Computed values

With r²SCAN, we obtain for Mg-site B in normal spinel magnesium aluminum oxide a closest boron–oxygen distance, charge state +1 of 1.45 Å and a B displacement from the ideal lattice site, charge state +1 of 0.47 Å.
Calculations on Lu-doped wurtzite GaN with Lu on 8.33% of cation sites ((0001) film, in-plane biaxial strain -3%, a single quasi-random Ga<sub>44</sub>Lu<sub>4</sub>N<sub>48</sub> configuration) with GGA-PBEsol (remark: not checked against measurements) yield a unit-cell edge length a of 3.129 Å and a unit-cell edge c of 5.315 Å.
Calculations on the reaction AlHCl2* → AlHCl* + Cl* on Cu(111) with harmonic transition-state theory on optB88-vdW//rev-vdW-DF2 (remark: the same calculation in rev-vdW-DF2 missed its lab check on barriers) yield a log10 of the rate constant of the forward reaction in s⁻¹ at 200 °C of 8.3, a log10 of the rate constant of the forward reaction in s⁻¹ at 300 °C of 9.0, a log10 of the rate constant of the forward reaction in s⁻¹ at 400 °C of 9.5, a common logarithm of the rate constant of the back reaction in s⁻¹ per site, at 300 °C and unit coverages of 12.0 and a log10 γ at 300 °C, γ = reaction probability per gas-surface collision of 0.0.
With PBE0-D3(BJ)//ωB97X-D3(BJ), we obtain for the gas-phase dissociative ionization e⁻ + tmeda → CH3NCH2CH2N(CH3)2⁺ (rearranged) + CH3 + 2 e⁻ (parent molecule: tetramethylethylenediamine) a thermochemical threshold at 0 K of 7.95 eV.
With r2SCAN+rVV10, we obtain for rock salt GaN with Ca on 8.33% of the cation sites and Ta on 4.17% of the cation sites (stress-free, one quasi-random Ga42Ca4Ta2N48 cell) an effective coordination of N atoms of 5.6 and a mean bond distance of N to its bonded neighbours of 2.120 Å.
With PBE0-D3(BJ)//ωB97X-D3(BJ), we obtain for the SiCl<sub>2</sub>⁺ + H<sub>2</sub>O + 2e⁻ channel in electron ionization of gas-phase SiCl<sub>2</sub>(OH<sub>2</sub>) (remark: not checked against measurements) a thermochemical threshold at 0 K of 9.95 eV.
With rev-vdW-DF2//r2SCAN+rVV10, we obtain for the etch step *Mo + *O → MoO(g) (the Mo is an adatom, and takes O from the terrace) on Mo(110) whose terrace holds 0.9 O atoms per nm² (surface area of 1.12 nm² per cell) (remark: not checked against measurements; a higher saddle may lie on the way) a kinetic barrier of 0.89 eV and a reverse barrier from the adsorbed products of 0.46 eV.
Calculations on N on a lattice site in silicon (charge +1, defect conc. 1E20 cm-3, w/o free-carrier scattering) with r2SCAN + T-matrix and Boltzmann transport (remark: this method missed its lab check on dopants that give free carriers) yield an average phonon-defect relaxation rate 1/τ at 1 THz, mass mismatch only of 0.0065 ns⁻¹, an average phonon-defect relaxation rate 1/τ at 1.5 THz, mass mismatch only of 0.034 ns⁻¹, an average phonon-defect relaxation rate 1/τ at 2 THz, mass mismatch only of 0.11 ns⁻¹, an average phonon-defect relaxation rate 1/τ at 3 THz, mass mismatch only of 0.75 ns⁻¹, an average phonon-defect relaxation rate 1/τ at 4 THz, mass mismatch only of 4.6 ns⁻¹ and an average phonon-defect relaxation rate 1/τ at 6 THz, mass mismatch only of 17 ns⁻¹.
With PBEsol ΔSCF on r2SCAN+rVV10 geometries, we obtain for a surface Hf atom (bonded to 6 O and H; 1.6 Å below the adsorbate-free surface's top heavy atom) beside the adsorbed product of the step O-Hf(NMe2)3* → O-HfH(NMe2)2* + MeN=CH2 (earlier: Hf(NMe2)4 binds at O-H and loses NMe2 as HNMe2) on OH-terminated m-HfO<sub>2</sub>(-111) (terminal OH: 2.3 nm⁻², bridging OH: 2.3 nm⁻²) (θ = 0.76 nm⁻²) (remark: its lab check passed, but had no case like this; the product may have lower forms; less sure for a transition metal in a compound) a Hf 4f7/2 binding energy shift relative to the substrate peak of -0.01 eV.
Calculations on the gas-phase dissociative ionization e⁻ + AlCpCl → AlCl⁺ + Cp + 2 e⁻ with B2GP-PLYP-D3(BJ)//ωB97X-D3(BJ) (remark: not checked against measurements) yield a thermochemical threshold at 0 K of 10.73 eV.
With HSE06, we obtain for Si-site Cu in zinc-blende SiGe [#216] (an ordered alloy, charge -2, spin 1/2, about Cs symmetry, nucleus: Cu with 4 Ge at 2.32 to 2.36 Å, part of the defect, 2.36 Å from the atom with the most spin) (remark: transition-metal guests' couplings missed their lab check; much of the isotropic part may be the PAW potential's error; the orbital term is left out, and may be large) a Fermi contact contribution to the ⁶³Cu hyperfine coupling of -48.5 MHz.
Calculations on the etch step *Re + *F → ReF(g) (the Re is an adatom, and takes F from the terrace) on Re(0001) with 1.0 F per nm² on its terrace (1.05 nm² cell) with rev-vdW-DF2//r2SCAN+rVV10 (remark: not checked against measurements; the open-shell product is less sure) yield a net reaction energy after product desorption of 6.33 eV and a product desorption energy of 7.38 eV.
Calculations on a Ga atom (with a share of the trapped electrons; neighbours O at 1.84, 1.90 and 1.99 Å; nearest metal In at 2.53 Å; 2.38 Å from the defect) at interstitial H (charge -1; as a hydroxyl; nearest metals Ga at 2.4 Å, Ga at 2.4 Å, Zn at 2.5 Å, In at 3.1 Å and In at 3.2 Å) in melt-quenched amorphous InGaZnO<sub>4</sub> (quench rate 3 K/ps) with HSE06 on r2SCAN geometries (remark: such values missed their lab check; a learned potential made the glass; metals trap two of the electrons, and in HSE06 such forms are almost never as stable as charge +1; includes a lasting rearrangement of the glass) yield a ⁷¹Ga QCC (C_Q) of -29.2 MHz and an electric field gradient asymmetry parameter of 0.67.
Calculations on the gas-phase reaction MoF6 + SiH(NH2)3 → MoHF5 + SiF(NH2)3 (second reactant: a molecular model of a hydride on nitride; surface modeled: silicon nitride) with ωB97X-D3(BJ) yield an interatomic distance R(Mo-H) of the newly created bond in the first product of 1.65 Å, a Mayer's bond order for the new molybdenum-hydrogen bond in the first-listed product of 0.92, a Hirshfeld atomic charge of molybdenum in product 1 of 1.06 e, a newly formed Si–F bond distance in product 2 of 1.61 Å, a Mayer bond order between the newly bonded Si and F atoms in the second product of 1.09 and a Hirshfeld partial charge q(Si) in the second product of 0.50 e.
Calculations on the reaction SiHCl(g) + H* → SiH2Cl* (insertion in a surface bond) at a surface C atom at a step's edge on stepped H-terminated 4H-SiC(0001) surface with bilayer-high steps (A = 2.62 nm² per surface cell) with transition-state theory on ωB97M-V//r2SCAN+rVV10 with a CCSD(T) cluster correction (remark: not checked against measurements) yield a log rate (base 10, s⁻¹ per free site) with the gas at 1 Torr as the initial state, at 1100 °C of -2.0, a log rate (base 10, s⁻¹ per free site) with the gas at 1 Torr as the initial state, at 1350 °C of -1.3, a log rate (base 10, s⁻¹ per free site) with the gas at 1 Torr as the initial state, at 1600 °C of -0.7, a log10 of the rate constant in s⁻¹ from the adsorbed state at 1100 °C of 7.0, a log10 of the rate constant in s⁻¹ from the adsorbed state at 1350 °C of 7.9 and a log10 of the rate constant in s⁻¹ from the adsorbed state at 1600 °C of 8.6.
Calculations on an O atom (bonded to 3 Ga at 1.86 to 1.92 Å) (the 3rd highest in coupling of 3 such) in non-crystalline Ga-Zn oxide of metal composition Ga:Zn = 5:1 (quenched sample no. 2, free of defects) with r2SCAN with semicore states (remark: such values missed their lab check; a learned potential made the glass) yield a C_Q(¹⁷O) of 5.04 MHz.